{"compound": "Hf-doped SrTiO3 perovskite (1 Hf replacing Ti per 4 f.u.)", "system": "(001) film at -3% biaxial strain, space group P4, pseudocubic axes a ≤ b, single domain at 0 K and fixed strain", "method": "r²SCAN+rVV10 with PBEsol's Born charges and ε∞", "remark": "this method missed its lab check; for one orientation of the dopants; the cell is polar, so this may be a frozen ferroelectric's response; omits the quantum motion that keeps real SrTiO3 non-polar", "average static permittivity ⟨ε_s⟩": 54.1, "static relative permittivity along the film normal": 39.4, "static dielectric tensor component ε_aa": 61.4, "ε_b(0)": 61.4, "c-axis static dielectric constant": 39.4}
{"compound": "gaseous Li(Me-amd)", "system": "name: (N,N'-dimethylacetamidinato)lithium", "method": "binary-encounter-Bethe (BEB) theory on Hartree-Fock orbitals with an ωB97M-V threshold", "remark": "not checked against measurements", "maximum total electron ionization cross section σ_max [Å²]": 16.7, "electron energy E_max at peak ionization cross section [eV]": 73}
{"compound": "W", "space_group": "Im-3m", "system": "averaged over orientations, single crystal with fully diffuse surfaces", "method": "r²SCAN+SOC + a Boltzmann size-effect model", "thin-film resistivity at 295 K and 5 nm thickness [μΩ cm]": 14.9, "thin-film resistivity at 295 K and 10 nm thickness [μΩ cm]": 10.4, "thin-film resistivity at 295 K and 20 nm thickness [μΩ cm]": 7.88, "thin-film resistivity at 295 K and 50 nm thickness [μΩ cm]": 6.31}
{"compound": "the aqueous cleavage of the Si-Si bond of Si(OH)2-Si on an edge of a ten-atom cage cut from silicon and capped with H, as on a (100) face (a cluster model of silicon) by HF", "system": "3 further explicit waters, etchant at 1 mol/L, associative path", "method": "ωB97M-V/SMD//B3LYP-D4", "remark": "this method missed its lab check; the vibrations don't confirm a saddle", "G_rel of the second TS (Si–Si bond rupture, 25 °C, zero at the isolated reactants) [kJ mol⁻¹]": 57.5}
{"compound": "OH-terminated m-ZrO2(-111) (4.5 bridging OH nm⁻²)", "system": "O atom (in C5H7O2; bonded to C, and to Zr of the surface) of reacted acetylacetone (enol) (split into C5H7O2 (on Zr) and H (on O)), coverage 0.75 per nm²", "method": "r²SCAN ΔSCF on r²SCAN+rVV10 geometries", "remark": "its lab check passed, but had no case like this; other products may be lower", "O 1s BE (vs. E_vac of the adsorbate-free surface, one-point calibration to experiment) [eV]": 536.22, "E_B(O 1s) − E_B(substrate O 1s) [eV]": 1.56, "initial-state contribution to the O 1s core-level shift relative to the substrate peak [eV]": 0.78, "final-state (screening) contribution to the O 1s binding energy shift from the substrate line [eV]": 0.78}
{"compound": "adsorbate-free Ge-terminated Si(001) surface with 2×1 periodicity", "system": "reaction Ga (adatom) + Ge (top layer) → Ga (top layer) + Ge (adatom) (an adatom's exchange into the top layer), 2.36 nm² cell", "method": "r²SCAN+rVV10", "remark": "not checked against measurements", "energy barrier [eV]": 0.81, "reverse reaction barrier [eV]": 0.54}
{"compound": "amorphous In-Ga-Zn oxide (In:Ga:Zn = 3:1:2)", "system": "O atom (bonded to 2 In and 2 Zn; 2.73 Å from the defect) at an O vacancy holding one H (charge +1; as H on metal; the missing O was bonded to 4 In; nearest metals In at 2.0 Å, In at 2.3 Å, In at 2.4 Å, In at 2.4 Å and In at 3.4 Å)", "method": "HSE06 on r²SCAN geometries", "remark": "such values missed their lab check; a learned potential made the glass; the structure isn't a minimum in HSE06; includes a lasting rearrangement of the glass", "¹⁷O C_Q [MHz]": -1.73}
{"compound": "H interstitial in an amorphous In-Zn mixed oxide (In:Zn = 1:3 by moles of metal)", "system": "153-atom sample no. 1, Fermi level at the conduction band minimum, against ½H2", "method": "DD-PBE0", "remark": "a learned potential made the glass; not checked against measurements", "formation energy at the most stable site in charge state +1 [eV]": -0.89, "minimum formation energy across sites in the -1 charge state, excluding non-hydride configurations at -1 [eV]": 0.75}
{"compound": "Ag_6 on θ-TaN(0001) terminated by 1 ML NH at the next N sites", "system": "lowest form found, unreacted with the surface", "method": "RPBE", "remark": "the same calculation in r2SCAN+rVV10 missed its lab check; a larger cell may hold a lower, longer shape; a cluster changed between flat and heaped in this method; an idealized termination", "binding energy per atom relative to isolated adatoms (positive = bound) [eV]": 1.07, "detachment energy of one atom to an isolated adatom [eV]": 1.81, "formation energy per metal atom (reference: bulk metal) [eV]": 0.77, "average energy per atom needed to remove all atoms of the cluster from the surface to vacuum as free atoms [eV]": 1.24, "dissociation energy into adsorbed 4-atom and 2-atom clusters [eV]": 1.76, "dissociation energy into adsorbed 3-atom and 3-atom clusters [eV]": 2.22}
{"compound": "zinc blende GaN with Zn on 18.8% of the cation sites and compensating vacancies on 6.25% of the N sites", "system": "stress-free, one quasi-random Ga39Zn9N45 cell", "method": "r²SCAN+rVV10", "remark": "not checked against measurements", "ΔE vs. wurtzite (B4) [meV per formula unit]": 31.6}
{"compound": "two-atom system of uncharged Tc and Te in free space", "system": "lowest electronic state found, classical scattering by the repulsive part of the potential, by centre-of-mass energy", "method": "scalar-relativistic Hartree-Fock", "remark": "not checked against measurements", "diffusion cross-section Q⁽¹⁾ at E = 100 eV [Å²]": 5.65, "diffusion cross-section Q⁽¹⁾ at E = 300 eV [Å²]": 3.54, "diffusion cross-section Q⁽¹⁾ at E = 1000 eV [Å²]": 1.94, "diffusion cross-section Q⁽¹⁾ at E = 3000 eV [Å²]": 1.05}
{"compound": "gaseous YOBr", "system": "name: bromooxoyttrium", "method": "binary-encounter-Bethe (BEB) theory on Hartree-Fock orbitals with an ωB97M-V threshold", "remark": "not checked against measurements; Hartree-Fock's electronic state may differ from DFT's", "⟨σ_ion v⟩ for Maxwellian electrons at kT_e = 2 eV [m³/s]": 4.7e-16, "⟨σ_ion v⟩ for Maxwellian electrons at kT_e = 3 eV [m³/s]": 3.5e-15, "⟨σ_ion v⟩ for Maxwellian electrons at kT_e = 5 eV [m³/s]": 2e-14, "⟨σ_ion v⟩ for Maxwellian electrons at kT_e = 10 eV [m³/s]": 8.7e-14}